First-principles data

Within scalar-relativistic LDA, the Na + Cs system (two neutral atoms in free space) (lowest electronic state found, relative to the separate atoms) (remark: not checked against measurements) is found to have an interaction energy (0.2 Å apart) of 10551.3 eV, an interaction energy (0.25 Å apart) of 6502.3 eV, an interaction energy (0.3 Å apart) of 4323.0 eV, an interaction energy (0.4 Å apart) of 2128.6 eV, an interaction energy (0.45 Å apart) of 1539.6 eV and an interaction energy (0.5 Å apart) of 1142.2 eV.
Within scalar-relativistic ωB97M-V, an isolated pair of neutral Cr and I atoms (lowest electronic state found, relative to the separate atoms) (remark: not checked against measurements) is found to have an interaction energy (0.3 Å apart) of 8062.0 eV, an interaction energy (0.35 Å apart) of 5451.2 eV, an interaction energy (0.4 Å apart) of 3836.2 eV, an interaction energy (0.45 Å apart) of 2779.3 eV, an interaction energy (0.5 Å apart) of 2028.3 eV and an interaction energy (0.6 Å apart) of 1099.5 eV.
Within scalar-relativistic LDA, an isolated pair of neutral Nb and Cd atoms (lowest electronic state found, relative to the separate atoms) (remark: not checked against measurements) is found to have an interaction energy (2.2 Å apart) of 0.524 eV, an interaction energy (2.4 Å apart) of -0.443 eV, an interaction energy (2.6 Å apart) of -0.791 eV and an interaction energy (2.8 Å apart) of -0.847 eV.
Within scalar-relativistic r2SCAN, the Mn + Re system (two neutral atoms in free space) (lowest electronic state found, relative to the separate atoms) (remark: not checked against measurements; lacks spin-orbit coupling, which matters here) is found to have an interaction energy (1 Å apart) of 126.4 eV, an interaction energy (1.1 Å apart) of 73.59 eV, an interaction energy (1.2 Å apart) of 41.96 eV, an interaction energy (1.3 Å apart) of 23.11 eV, an interaction energy (1.4 Å apart) of 12.13 eV and an interaction energy (1.5 Å apart) of 5.936 eV.
the Y + Tc system (two neutral atoms in free space) (lowest electronic state found, relative to the separate atoms) was studied in scalar-relativistic Hartree-Fock (remark: not checked against measurements), where its interaction energy (0.7 Å apart) equals 830.0 eV, its interaction energy (0.8 Å apart) equals 512.3 eV, its interaction energy (0.9 Å apart) equals 314.0 eV, its interaction energy (1 Å apart) equals 192.1 eV, its interaction energy (1.1 Å apart) equals 118.7 eV and its interaction energy (1.2 Å apart) equals 74.27 eV.
Within scalar-relativistic PBE0, an isolated pair of neutral Cs and Hg atoms (lowest electronic state found, relative to the separate atoms) (remark: not checked against measurements) is found to have an interaction energy (0.9 Å apart) of 586.4 eV, an interaction energy (1 Å apart) of 372.1 eV, an interaction energy (1.1 Å apart) of 239.0 eV, an interaction energy (1.2 Å apart) of 156.3 eV, an interaction energy (1.3 Å apart) of 104.2 eV and an interaction energy (1.4 Å apart) of 70.69 eV.
Within scalar-relativistic Hartree-Fock, an isolated pair of neutral Al and Ru atoms (lowest electronic state found, relative to the separate atoms) (remark: not checked against measurements) is found to have an interaction energy (1.8 Å apart) of 2.682 eV and an interaction energy (2 Å apart) of 0.852 eV.
Within scalar-relativistic PBE0, the Ni + Au system (two neutral atoms in free space) (lowest electronic state found, relative to the separate atoms) (remark: not checked against measurements) is found to have an interaction energy (0.35 Å apart) of 7795.0 eV, an interaction energy (0.4 Å apart) of 5292.7 eV, an interaction energy (0.45 Å apart) of 3723.0 eV, an interaction energy (0.5 Å apart) of 2682.2 eV, an interaction energy (0.6 Å apart) of 1420.8 eV and an interaction energy (0.7 Å apart) of 775.3 eV.
Within scalar-relativistic r2SCAN, the Zr + Cs system (two neutral atoms in free space) (lowest electronic state found, relative to the separate atoms) (remark: not checked against measurements) is found to have an interaction energy (0.8 Å apart) of 639.3 eV, an interaction energy (0.9 Å apart) of 412.5 eV and an interaction energy (1 Å apart) of 276.9 eV.
Within scalar-relativistic ωB97M-V, the B + Ar system (two neutral atoms in free space) (lowest electronic state found, relative to the separate atoms) (remark: not checked against measurements) is found to have an interaction energy (1.3 Å apart) of 7.890 eV, an interaction energy (1.4 Å apart) of 5.422 eV, an interaction energy (1.5 Å apart) of 3.860 eV, an interaction energy (1.6 Å apart) of 2.835 eV, an interaction energy (1.8 Å apart) of 1.615 eV and an interaction energy (2 Å apart) of 0.931 eV.
the Mg + Ag system (two neutral atoms in free space) (lowest electronic state found, relative to the separate atoms) was studied in scalar-relativistic Hartree-Fock (remark: not checked against measurements), where its interaction energy (1.8 Å apart) equals 3.740 eV, its interaction energy (2 Å apart) equals 1.651 eV, its interaction energy (2.2 Å apart) equals 0.616 eV and its interaction energy (2.4 Å apart) equals 0.118 eV.
an isolated pair of neutral C and Ru atoms (lowest electronic state found, relative to the separate atoms) was studied in scalar-relativistic MP2 (remark: not checked against measurements), where its interaction energy (1 Å apart) equals 24.20 eV, its interaction energy (1.1 Å apart) equals 9.557 eV and its interaction energy (1.2 Å apart) equals 1.112 eV.
Within scalar-relativistic ωB97M-V, the Li + Ti system (two neutral atoms in free space) (lowest electronic state found, relative to the separate atoms) (remark: not checked against measurements) is found to have an interaction energy (2.2 Å apart) of -0.201 eV.
the P + Co system (two neutral atoms in free space) (lowest electronic state found, relative to the separate atoms) was studied in scalar-relativistic CCSD(T) (remark: not checked against measurements), where its interaction energy (1.1 Å apart) equals 32.90 eV, its interaction energy (1.2 Å apart) equals 19.96 eV, its interaction energy (1.3 Å apart) equals 11.56 eV, its interaction energy (1.4 Å apart) equals 6.181 eV, its interaction energy (1.5 Å apart) equals 2.758 eV and its interaction energy (1.6 Å apart) equals 0.672 eV.
the K + Ca system (two neutral atoms in free space) (lowest electronic state found, relative to the separate atoms) was studied in scalar-relativistic Hartree-Fock (remark: not checked against measurements), where its interaction energy (0.2 Å apart) equals 7451.6 eV, its interaction energy (0.25 Å apart) equals 4814.3 eV, its interaction energy (0.3 Å apart) equals 3201.8 eV, its interaction energy (0.35 Å apart) equals 2196.8 eV, its interaction energy (0.4 Å apart) equals 1567.2 eV and its interaction energy (0.45 Å apart) equals 1155.6 eV.
the Cs + W system (two neutral atoms in free space) (lowest electronic state found, relative to the separate atoms) was studied in scalar-relativistic r2SCAN (remark: not checked against measurements), where its interaction energy (0.9 Å apart) equals 502.0 eV, its interaction energy (1 Å apart) equals 322.0 eV and its interaction energy (1.1 Å apart) equals 210.0 eV.
Within scalar-relativistic ωB97M-V, an isolated pair of neutral Ni and Cs atoms (lowest electronic state found, relative to the separate atoms) (remark: not checked against measurements) is found to have an interaction energy (1.3 Å apart) of 37.54 eV, an interaction energy (1.4 Å apart) of 23.49 eV, an interaction energy (1.5 Å apart) of 14.46 eV, an interaction energy (1.6 Å apart) of 8.664 eV, an interaction energy (1.8 Å apart) of 2.737 eV and an interaction energy (2 Å apart) of 0.628 eV.
the He + Be system (two neutral atoms in free space) (lowest electronic state found, relative to the separate atoms) was studied in scalar-relativistic Hartree-Fock (remark: not checked against measurements), where its interaction energy (0.25 Å apart) equals 183.0 eV, its interaction energy (0.3 Å apart) equals 133.1 eV, its interaction energy (0.35 Å apart) equals 98.81 eV, its interaction energy (0.4 Å apart) equals 74.21 eV, its interaction energy (0.45 Å apart) equals 56.03 eV and its interaction energy (0.5 Å apart) equals 42.54 eV.
Within scalar-relativistic PBE0, the Na + P system (two neutral atoms in free space) (lowest electronic state found, relative to the separate atoms) (remark: not checked against measurements) is found to have an interaction energy (0.1 Å apart) of 12194.0 eV, an interaction energy (0.125 Å apart) of 8562.0 eV, an interaction energy (0.15 Å apart) of 6320.3 eV, an interaction energy (0.2 Å apart) of 3739.7 eV, an interaction energy (0.25 Å apart) of 2356.8 eV and an interaction energy (0.3 Å apart) of 1563.5 eV.
the Zr + Tc system (two neutral atoms in free space) (lowest electronic state found, relative to the separate atoms) was studied in scalar-relativistic CCSD(T) (remark: not checked against measurements), where its interaction energy (0.3 Å apart) equals 10344.8 eV, its interaction energy (0.6 Å apart) equals 1406.7 eV, its interaction energy (0.7 Å apart) equals 842.5 eV, its interaction energy (0.8 Å apart) equals 510.9 eV, its interaction energy (0.9 Å apart) equals 304.9 eV and its interaction energy (1 Å apart) equals 180.7 eV.
Within scalar-relativistic LDA, the He + Rb system (two neutral atoms in free space) (lowest electronic state found, relative to the separate atoms) (remark: not checked against measurements) is found to have an interaction energy (1.3 Å apart) of 9.003 eV, an interaction energy (1.4 Å apart) of 6.349 eV, an interaction energy (1.5 Å apart) of 4.444 eV, an interaction energy (1.6 Å apart) of 3.089 eV, an interaction energy (1.8 Å apart) of 1.473 eV and an interaction energy (2 Å apart) of 0.704 eV.
Within scalar-relativistic MP2, the S + Cl system (two neutral atoms in free space) (lowest electronic state found, relative to the separate atoms) (remark: not checked against measurements) is found to have an interaction energy (0.45 Å apart) of 904.8 eV, an interaction energy (0.5 Å apart) of 674.0 eV, an interaction energy (0.6 Å apart) of 403.0 eV, an interaction energy (0.7 Å apart) of 260.8 eV, an interaction energy (0.8 Å apart) of 175.6 eV and an interaction energy (0.9 Å apart) of 117.1 eV.
Within scalar-relativistic CCSD(T), the N + Mg system (two neutral atoms in free space) (lowest electronic state found, relative to the separate atoms) (remark: not checked against measurements) is found to have an interaction energy (0.3 Å apart) of 918.7 eV, an interaction energy (0.35 Å apart) of 641.4 eV, an interaction energy (0.4 Å apart) of 455.6 eV, an interaction energy (0.45 Å apart) of 328.7 eV, an interaction energy (0.5 Å apart) of 241.0 eV and an interaction energy (0.6 Å apart) of 136.2 eV.
Within scalar-relativistic r2SCAN, the K + Tl system (two neutral atoms in free space) (lowest electronic state found, relative to the separate atoms) (remark: not checked against measurements) is found to have an interaction energy (0.3 Å apart) of 8847.9 eV, an interaction energy (0.35 Å apart) of 5963.5 eV, an interaction energy (0.4 Å apart) of 4129.8 eV, an interaction energy (0.45 Å apart) of 2932.4 eV, an interaction energy (0.5 Å apart) of 2139.3 eV and an interaction energy (0.6 Å apart) of 1218.7 eV.
Within scalar-relativistic Hartree-Fock, the Cu + In system (two neutral atoms in free space) (lowest electronic state found, relative to the separate atoms) (remark: not checked against measurements) is found to have an interaction energy (2.2 Å apart) of 0.626 eV.
the Ga + Se system (two neutral atoms in free space) (lowest electronic state found, relative to the separate atoms) was studied in scalar-relativistic Hartree-Fock (remark: not checked against measurements), where its interaction energy (2 Å apart) equals -1.270 eV.
the B + Sc system (two neutral atoms in free space) (lowest electronic state found, relative to the separate atoms) was studied in scalar-relativistic CCSD(T) (remark: not checked against measurements), where its interaction energy (0.1 Å apart) equals 7852.0 eV, its interaction energy (0.125 Å apart) equals 5528.1 eV, its interaction energy (0.15 Å apart) equals 4096.0 eV, its interaction energy (0.2 Å apart) equals 2453.5 eV, its interaction energy (0.25 Å apart) equals 1560.9 eV and its interaction energy (0.3 Å apart) equals 1035.6 eV.
Within scalar-relativistic LDA, the Tc + Pd system (two neutral atoms in free space) (lowest electronic state found, relative to the separate atoms) (remark: not checked against measurements) is found to have an interaction energy (1.3 Å apart) of 41.75 eV, an interaction energy (1.4 Å apart) of 24.42 eV, an interaction energy (1.5 Å apart) of 13.86 eV, an interaction energy (1.6 Å apart) of 7.293 eV, an interaction energy (1.8 Å apart) of 0.211 eV and an interaction energy (2 Å apart) of -2.826 eV.
Within scalar-relativistic LDA, the P + Sr system (two neutral atoms in free space) (lowest electronic state found, relative to the separate atoms) (remark: not checked against measurements) is found to have an interaction energy (0.2 Å apart) of 10561.6 eV, an interaction energy (0.25 Å apart) of 6487.7 eV, an interaction energy (0.3 Å apart) of 4222.6 eV, an interaction energy (0.35 Å apart) of 2902.1 eV, an interaction energy (0.4 Å apart) of 2089.6 eV and an interaction energy (0.45 Å apart) of 1543.2 eV.
the Be + Pb system (two neutral atoms in free space) (lowest electronic state found, relative to the separate atoms) was studied in scalar-relativistic CCSD(T) (remark: not checked against measurements; lacks spin-orbit coupling, which matters here; less sure, as one determinant describes the pair poorly), where its interaction energy (2.2 Å apart) equals -0.677 eV.
the Sn + Pb system (two neutral atoms in free space) (lowest electronic state found, relative to the separate atoms) was studied in scalar-relativistic LDA (remark: not checked against measurements; lacks spin-orbit coupling, which matters here), where its interaction energy (2 Å apart) equals 1.617 eV, its interaction energy (2.2 Å apart) equals -1.114 eV and its interaction energy (2.4 Å apart) equals -2.497 eV.
Within scalar-relativistic Hartree-Fock, the Cd + Xe system (two neutral atoms in free space) (lowest electronic state found, relative to the separate atoms) (remark: not checked against measurements) is found to have an interaction energy (0.8 Å apart) of 750.9 eV, an interaction energy (0.9 Å apart) of 483.3 eV, an interaction energy (1 Å apart) of 308.0 eV, an interaction energy (1.1 Å apart) of 198.3 eV, an interaction energy (1.2 Å apart) of 130.2 eV and an interaction energy (1.3 Å apart) of 87.53 eV.